{"formula": "fluorinated α-Al2O3(0001) with 10.2 F/nm²", "case": "reaction Al* + 3 F* + C2H6(g) → Al vacancy + AlF2(C2H5)(g) + HF(g) at a top Al atom (originally bonded to 3 F and 3 O), in a rebuilt form of the surface, 1.37 nm² cell", "xc": "r2SCAN+rVV10", "remark": "this method missed its lab check on which materials etch; the starting site has a lower form; the surface has many rebuilt forms, and lower ones may exist", "overall reaction energy per atom removed [eV]": 6.60}
{"formula": "bulk solid MgCl2", "sg": "R-3m", "case": "etch reaction MgCl2(s) + 2 THF(g) → MgCl2(THF)2(g)", "xc": "r2SCAN+rVV10", "overall reaction energy per atom removed [eV]": 0.20}
{"formula": "fluorine-terminated bixbyite-type In2O3(111) with a F surface density of 3.4 nm⁻²", "case": "reaction In* + 3 F* + HCl(g) → In vacancy + InF2Cl(g) + HF(g) at a top In atom (originally bonded to 3 O and 3 F), 1.78 nm² cell", "xc": "ωB97M-V//r2SCAN+rVV10", "remark": "r2SCAN+rVV10 missed its lab check on which materials etch", "overall reaction energy per atom removed [eV]": 6.01}
{"formula": "fluorinated monoclinic HfO2(-111), with 18.3 F per nm²", "case": "reaction Hf* + 4 F* + 2 CH3OH(g) → Hf vacancy + HfF2(OCH3)2(g) + 2 HF(g) at a top Hf atom (originally bonded to already come out onto the surface, 6.3 Å from its site, and has 6 F), in a rebuilt form of the surface, 1.31 nm² cell", "xc": "RPBE//r2SCAN+rVV10", "remark": "r2SCAN+rVV10 missed its lab check on which materials etch; the surface has many rebuilt forms, and lower ones may exist; the surface is metastable, as it has a lower form", "overall reaction energy per atom removed [eV]": 1.95}
{"formula": "NiF2 surface with (110) orientation", "case": "reaction Ni* + 2 F* + 2 Al(CH3)3(g) → Ni vacancy + Ni(CH3)2(g) + 2 AlF(CH3)2(g) at a top Ni atom (originally bonded to 5 F), 1.20 nm² cell", "xc": "RPBE//r2SCAN+rVV10", "remark": "r2SCAN+rVV10 missed its lab check on which materials etch; another spin state is close in energy", "overall reaction energy per atom removed [eV]": 0.58}
{"formula": "CuCl2 surface with (001) orientation", "case": "reaction Cu* + 2 Cl* + 2 Hacac(g) → Cu vacancy + Cu(acac)2(g) + 2 HCl(g) at a top Cu atom (originally bonded to 4 Cl), 1.67 nm² cell", "xc": "rev-vdW-DF2//r2SCAN+rVV10", "remark": "r2SCAN+rVV10 missed its lab check on which materials etch; a lower magnetic state may exist; its electronic state is in doubt", "overall reaction energy per atom removed [eV]": 2.69}
{"formula": "α-AlF3(01-12) at its fivefold site", "case": "reaction Al* + 3 F* + Ga(NMe2)3(g) → Al vacancy + AlF2(NMe2)(g) + GaF(NMe2)2(g) at a top Al atom (originally bonded to 5 F), 1.92 nm² cell", "xc": "ωB97M-V//r2SCAN+rVV10", "remark": "r2SCAN+rVV10 missed its lab check on which materials etch", "overall reaction energy per atom removed [eV]": 5.63}
{"formula": "bulk solid ZrF4", "sg": "C2/c", "case": "etch reaction ZrF4(s) + 2 NH3(g) → ZrF4(NH3)2(g)", "xc": "rev-vdW-DF2//r2SCAN+rVV10", "remark": "only r2SCAN+rVV10 has a lab check's verdict", "overall reaction energy per atom removed [eV]": 0.21}